Q: What does transition-state theory on ωB97M(2)//PBE0-D3(BJ) give for the gas-phase reaction BMe2(NiPr2) → BMe2(NHiPr) + propene (remark: not checked against measurements)?
A: The log10 k∞ (s⁻¹) at 200 °C is -23.7, the log10 k∞ (s⁻¹) at 300 °C is -17.1 and the log10 k∞ (s⁻¹) at 400 °C is -12.4.

Task: estimate the transition-state theory on ωB97M-V//PBE0-D3(BJ) result for the gas-phase reaction GeH3(OtBu) → GeH2 + tBuOH (remark: not checked against measurements).
Answer: log10 k∞ (s⁻¹) at 200 °C -12.5, log10 k∞ (s⁻¹) at 300 °C -7.9 and log10 k∞ (s⁻¹) at 400 °C -4.7

Task: estimate the transition-state theory on ωB97M(2)//PBE0-D3(BJ) result for the gas-phase reaction Y(NEt2)3 → YH(NEt2)2 + EtN=CHMe (remark: not checked against measurements; the saddle lies below the separated products).
Answer: log10 k∞ (s⁻¹) at 200 °C 0.7, log10 k∞ (s⁻¹) at 300 °C 4.4 and log10 k∞ (s⁻¹) at 400 °C 6.2

Q: What does transition-state theory on ωB97M(2)//PBE0-D3(BJ) give for the gas-phase reaction Si(iBu)F3 → SiHF3 + Me2C=CH2 (remark: not checked against measurements)?
A: The log10 k∞ (s⁻¹) at 200 °C is -21.6, the log10 k∞ (s⁻¹) at 300 °C is -15.5 and the log10 k∞ (s⁻¹) at 400 °C is -11.3.

Q: What does transition-state theory on ωB97M-V//PBE0-D3(BJ) give for the gas-phase reaction SiH2(NEt2)2 → SiH3(NEt2) + EtN=CHMe (remark: not checked against measurements)?
A: The log10 k∞ (s⁻¹) at 200 °C is -20.2, the log10 k∞ (s⁻¹) at 300 °C is -14.4 and the log10 k∞ (s⁻¹) at 400 °C is -10.3.

Q: What does transition-state theory on ωB97M-V//PBE0-D3(BJ) give for the gas-phase reaction SnH3(OiPr) → SnH4 + Me2CO (remark: not checked against measurements)?
A: The log10 k∞ (s⁻¹) at 200 °C is -10.1, the log10 k∞ (s⁻¹) at 300 °C is -6.1 and the log10 k∞ (s⁻¹) at 400 °C is -3.2.

Task: estimate the transition-state theory on PBE0-D3(BJ) result for the gas-phase reaction InH2(OMe) → InH3 + HCHO (remark: not checked against measurements; the saddle lies below the separated products).
Answer: log10 k∞ (s⁻¹) at 200 °C -0.7, log10 k∞ (s⁻¹) at 300 °C 1.8 and log10 k∞ (s⁻¹) at 400 °C 3.5

Q: What does transition-state theory on PBE0-D3(BJ) give for the gas-phase reaction SbH2(OSiMe3) → SbH + SiMe3(OH) (remark: not checked against measurements; the products need a change of spin)?
A: The log10 k∞ (s⁻¹) at 200 °C is -8.7, the log10 k∞ (s⁻¹) at 300 °C is -4.9 and the log10 k∞ (s⁻¹) at 400 °C is -2.1.

Task: estimate the transition-state theory on PBE0-D3(BJ) result for the gas-phase reaction InH2(hmds) → InH + SiMe3(NHSiMe3) (hmds: bis(trimethylsilyl)amido) (remark: not checked against measurements).
Answer: log10 k∞ (s⁻¹) at 200 °C -6.6, log10 k∞ (s⁻¹) at 300 °C -3.1 and log10 k∞ (s⁻¹) at 400 °C -0.7

Q: What does transition-state theory on ωB97M-V give for the gas-phase reaction Hf(vinyl)4 → HfH(vinyl)3 + C2H2 (remark: not checked against measurements; the saddle lies below the separated products)?
A: The log10 k∞ (s⁻¹) at 200 °C is -6.2, the log10 k∞ (s⁻¹) at 300 °C is -2.8 and the log10 k∞ (s⁻¹) at 400 °C is -0.4.

Task: estimate the transition-state theory on ωB97M-V//PBE0-D3(BJ) result for the gas-phase reaction SiMe3(NEtMe) → SiMe3(NHMe) + C2H4 (remark: not checked against measurements).
Answer: log10 k∞ (s⁻¹) at 200 °C -17.4, log10 k∞ (s⁻¹) at 300 °C -12.0 and log10 k∞ (s⁻¹) at 400 °C -8.3

Task: estimate the transition-state theory on PBE0-D3(BJ) result for the gas-phase reaction Si(NMe2)3(NEt2) → Si(NHEt)(NMe2)3 + C2H4 (remark: not checked against measurements).
Answer: log10 k∞ (s⁻¹) at 200 °C -18.3, log10 k∞ (s⁻¹) at 300 °C -12.8 and log10 k∞ (s⁻¹) at 400 °C -8.9

Task: estimate the transition-state theory on PBE0-D3(BJ) result for the gas-phase reaction TaF4(NHMe) → TaHF4 + HN=CH2 (remark: not checked against measurements; the saddle lies below the separated products).
Answer: log10 k∞ (s⁻¹) at 200 °C -10.0, log10 k∞ (s⁻¹) at 300 °C -6.0 and log10 k∞ (s⁻¹) at 400 °C -3.2

Q: What does transition-state theory on ωB97M(2)//PBE0-D3(BJ) give for the gas-phase reaction Hf(vinyl)(OMe)3 → HfH(OMe)3 + C2H2 (remark: not checked against measurements)?
A: The log10 k∞ (s⁻¹) at 200 °C is -9.3, the log10 k∞ (s⁻¹) at 300 °C is -5.3 and the log10 k∞ (s⁻¹) at 400 °C is -2.5.

Task: estimate the transition-state theory on ωB97M-V result for the gas-phase reaction SiH2I2 → SiHI + HI (remark: not checked against measurements; the saddle lies below the separated products).
Answer: log10 k∞ (s⁻¹) at 200 °C -12.8, log10 k∞ (s⁻¹) at 300 °C -8.1 and log10 k∞ (s⁻¹) at 400 °C -4.8

Q: What does transition-state theory on r2SCAN-D4//PBE0-D3(BJ) give for the gas-phase reaction Ta(NtBu)Et3 → Ta(NtBu)HEt2 + C2H4 (remark: not checked against measurements; the saddle lies below the separated products)?
A: The log10 k∞ (s⁻¹) at 200 °C is -1.0, the log10 k∞ (s⁻¹) at 300 °C is 1.4 and the log10 k∞ (s⁻¹) at 400 °C is 3.1.

Q: What does transition-state theory on ωB97M-V//PBE0-D3(BJ) give for the gas-phase reaction In(NiPr2)3 → In(NHiPr)(NiPr2)2 + propene (remark: not checked against measurements)?
A: The log10 k∞ (s⁻¹) at 200 °C is -14.3, the log10 k∞ (s⁻¹) at 300 °C is -9.4 and the log10 k∞ (s⁻¹) at 400 °C is -6.0.

Task: estimate the transition-state theory on CCSD(T)//PBE0-D3(BJ) result for the gas-phase reaction W(NtBu)2H(NMe2) → W(NtBu)2 + HNMe2 (remark: not checked against measurements; the saddle lies below the separated products).
Answer: log10 k∞ (s⁻¹) at 200 °C -16.0, log10 k∞ (s⁻¹) at 300 °C -10.0 and log10 k∞ (s⁻¹) at 400 °C -5.7

Task: estimate the transition-state theory on CCSD(T)//PBE0-D3(BJ) result for the gas-phase reaction SiMe3(NHiPr) → SiHMe3 + HN=CMe2 (remark: not checked against measurements).
Answer: log10 k∞ (s⁻¹) at 200 °C -22.9, log10 k∞ (s⁻¹) at 300 °C -16.7 and log10 k∞ (s⁻¹) at 400 °C -12.3

Task: estimate the transition-state theory on ωB97M(2)//PBE0-D3(BJ) result for the gas-phase reaction Ga(NiPr2)3 → Ga(NHiPr)(NiPr2)2 + propene (remark: not checked against measurements).
Answer: log10 k∞ (s⁻¹) at 200 °C -16.9, log10 k∞ (s⁻¹) at 300 °C -11.6 and log10 k∞ (s⁻¹) at 400 °C -7.9

Task: estimate the transition-state theory on CCSD(T)//PBE0-D3(BJ) result for the gas-phase reaction SnH3(OiPr) → SnH3(OH) + propene (remark: not checked against measurements).
Answer: log10 k∞ (s⁻¹) at 200 °C -14.7, log10 k∞ (s⁻¹) at 300 °C -9.7 and log10 k∞ (s⁻¹) at 400 °C -6.2

Task: estimate the transition-state theory on CCSD(T)//PBE0-D3(BJ) result for the gas-phase reaction TeH(iPr) → Te + C3H8 (remark: not checked against measurements; the products need a change of spin).
Answer: log10 k∞ (s⁻¹) at 200 °C -4.5, log10 k∞ (s⁻¹) at 300 °C -1.5 and log10 k∞ (s⁻¹) at 400 °C 0.7

Q: What does transition-state theory on ωB97M(2)//PBE0-D3(BJ) give for the gas-phase reaction Si(iBu)(OMe)3 → SiH(OMe)3 + Me2C=CH2 (remark: not checked against measurements)?
A: The log10 k∞ (s⁻¹) at 200 °C is -21.6, the log10 k∞ (s⁻¹) at 300 °C is -15.5 and the log10 k∞ (s⁻¹) at 400 °C is -11.2.

Q: What does transition-state theory on PBE0-D3(BJ)//ωB97M-V give for the gas-phase reaction MoHBr3 → MoBr2 + HBr (remark: not checked against measurements; the products need a change of spin)?
A: The log10 k∞ (s⁻¹) at 200 °C is -13.6, the log10 k∞ (s⁻¹) at 300 °C is -8.7 and the log10 k∞ (s⁻¹) at 400 °C is -5.2.

Task: estimate the transition-state theory on CCSD(T)//PBE0-D3(BJ) result for the gas-phase reaction InH2Et → InH3 + C2H4 (remark: not checked against measurements).
Answer: log10 k∞ (s⁻¹) at 200 °C -4.0, log10 k∞ (s⁻¹) at 300 °C -1.1 and log10 k∞ (s⁻¹) at 400 °C 1.0

Q: What does transition-state theory on ωB97M(2)//PBE0-D3(BJ) give for the gas-phase reaction Zn(OEt)2 → ZnH(OEt) + MeCHO (remark: not checked against measurements)?
A: The log10 k∞ (s⁻¹) at 200 °C is -3.5, the log10 k∞ (s⁻¹) at 300 °C is -0.5 and the log10 k∞ (s⁻¹) at 400 °C is 1.5.

Task: estimate the transition-state theory on CCSD(T)//PBE0-D3(BJ) result for the gas-phase reaction Zn(nPr)2 → ZnH(nPr) + propene (remark: not checked against measurements).
Answer: log10 k∞ (s⁻¹) at 200 °C -6.7, log10 k∞ (s⁻¹) at 300 °C -3.2 and log10 k∞ (s⁻¹) at 400 °C -0.7

Q: What does transition-state theory on ωB97M(2)//PBE0-D3(BJ) give for the gas-phase reaction SnH3I → SnH2 + HI (remark: not checked against measurements)?
A: The log10 k∞ (s⁻¹) at 200 °C is -7.2, the log10 k∞ (s⁻¹) at 300 °C is -3.5 and the log10 k∞ (s⁻¹) at 400 °C is -0.9.

Task: estimate the transition-state theory on ωB97M(2)//PBE0-D3(BJ) result for the gas-phase reaction HfCl3(NiPr2) → HfCl3(NHiPr) + propene (remark: not checked against measurements).
Answer: log10 k∞ (s⁻¹) at 200 °C -17.2, log10 k∞ (s⁻¹) at 300 °C -11.7 and log10 k∞ (s⁻¹) at 400 °C -7.8

Task: estimate the transition-state theory on ωB97M-V//PBE0-D3(BJ) result for the gas-phase reaction MoO(OiPr)4 → MoO(OH)(OiPr)3 + propene (remark: not checked against measurements).
Answer: log10 k∞ (s⁻¹) at 200 °C -10.1, log10 k∞ (s⁻¹) at 300 °C -5.9 and log10 k∞ (s⁻¹) at 400 °C -2.9

Task: estimate the transition-state theory on PBE0-D3(BJ) result for the gas-phase reaction SiH3(nPr) → SiH2 + C3H8 (remark: not checked against measurements).
Answer: log10 k∞ (s⁻¹) at 200 °C -17.3, log10 k∞ (s⁻¹) at 300 °C -11.9 and log10 k∞ (s⁻¹) at 400 °C -8.1

Task: estimate the transition-state theory on CCSD(T)//PBE0-D3(BJ) result for the gas-phase reaction Pb(OtBu)2 → Pb(OH)(OtBu) + Me2C=CH2 (remark: not checked against measurements).
Answer: log10 k∞ (s⁻¹) at 200 °C -13.7, log10 k∞ (s⁻¹) at 300 °C -8.9 and log10 k∞ (s⁻¹) at 400 °C -5.5